LaGeSi (I-4m2)
functional: r2SCAN meta-GGA
ΔH$_{f}$: -0.7 eV atom⁻¹

NiPtCuAl (Pmmm)
functional: r2SCAN meta-GGA
ΔH$_{f}$: -0.6 eV atom⁻¹

NaLaTe$_{2}$ (P$\bar{4}$2$_{1}$m)
functional: r2SCAN meta-GGA
ΔH$_{f}$: -1.6 eV atom⁻¹

SrHgGeSe$_{4}$ (Ama2)
functional: r2SCAN meta-GGA
ΔH$_{f}$: -0.9 eV atom⁻¹

Li$_{2}$ZnUO$_{4}$ (Cm)
functional: r2SCAN+U
ΔH$_{f}$: -2.5 eV atom⁻¹

La$_{4}$Ac$_{2}$O$_{6}$Te$_{3}$ (I4/mmm)
functional: DFT (PBEsol)
ΔH$_{f}$: -3.0 eV atom⁻¹

Sr$_{2}$BN$_{2}$(N$_{3}$) (C2/m)
functional: HSE06 hybrid DFT
ΔH$_{f}$: -0.7 eV atom⁻¹

Hf$_{2}$Al$_{3}$ (Fdd2)
functional: r2SCAN meta-GGA
ΔH$_{f}$: -0.5 eV atom⁻¹

Ag$_{2}$HF$_{3}$ (P$\bar{1}$)
functional: r2SCAN meta-GGA
ΔH$_{f}$: -1.3 eV atom⁻¹

K$_{3}$AgO (Pm$\bar{3}$m)
functional: r2SCAN+rVV10
ΔH$_{f}$: -0.6 eV atom⁻¹

Sb$_{2}$PoSe$_{2}$ (R$\bar{3}$m)
functional: r2SCAN+D4
ΔH$_{f}$: -0.1 eV atom⁻¹

SrIn$_{4}$ (C2/m)
functional: r2SCAN meta-GGA
ΔH$_{f}$: -0.4 eV atom⁻¹

Li$_{3}$Au$_{2}$I$_{5}$ (C222$_{1}$)
functional: r2SCAN+rVV10
ΔH$_{f}$: -0.8 eV atom⁻¹

LiCaSb (F-43m)
functional: r2SCAN+rVV10
ΔH$_{f}$: -1.0 eV atom⁻¹

VCo$_{2}$B (Pnma)
functional: r2SCAN meta-GGA
ΔH$_{f}$: -0.3 eV atom⁻¹

LaGa2Al2 (I4/mmm)
functional: r2SCAN+rVV10
ΔH$_{f}$: -0.6 eV atom⁻¹